DFT results

SevenNet-l3i5 (machine-learned potential) run on BaCaH4 in Pmn21 finished: formation energy = -0.48 eV/atom
PBE+D3 run on BiSbSe2Cl2 in P21/m finished: formation energy = -0.63 eV/atom
PBE run on Zr2HfCN2 in I4/mmm (remark: doubtful: it includes the strain energy of another functional's geometry) finished: formation energy = -1.67 eV/atom
rev-vdW-DF2 run on AlB3N2As2 in Pmm2 finished: formation energy = -0.04 eV/atom
PET-MAD-S 1.6 (machine-learned potential) run on Ga7P6As in Cm finished: formation energy = -0.51 eV/atom
r2SCAN+D3(BJ) run on GeC in Imm2 finished: formation energy = 0.80 eV/atom
r²SCAN run on CaIn2Se4 in Aem2 (remark: doubtful: it includes the strain energy of another functional's geometry) finished: formation energy = -1.07 eV/atom
PBE run on Ga3AlP2Sb2 in Amm2 finished: formation energy = -0.24 eV/atom
MACE-MPA-0 (machine-learned potential) run on ZnIrAs2 in R3m finished: formation energy = 0.03 eV/atom
PBE+U run on Li2WCo3O8 in Cc finished: formation energy = -1.80 eV/atom
SevenNet-0+D3(BJ) (machine-learned potential) run on SrZnSbF in P4/nmm finished: formation energy = -1.80 eV/atom
LDA run on W3MoO12 in Cm (remark: doubtful: it includes the strain energy of another functional's geometry) finished: formation energy = -2.43 eV/atom